Computed values

thorium mononitride (100)/calcium oxide (100), lattice match 2 by r2SCAN+rVV10 (remark: this method failed a lab check: work of separation) → separation work 0.603 J m-2
Cmce BaSiN2(010) on Fm-3m LaN(100) by r2SCAN+rVV10 → separation work 0.604 J m-2, shortest film–substrate distance 2.91 Å
ScPd3 (111)/copper (111), lattice match 4 by r2SCAN+rVV10 → separation work 3.30 J m-2, shortest film–substrate distance 2.43 Å, contact potential difference -0.489 eV
F-43m ScPtSb(110) on P42/nmc ZrO2(100) by r2SCAN+rVV10 → separation work 1.50 J m-2, shortest film–substrate distance 1.99 Å, interface dipole (ID) 0.783 eV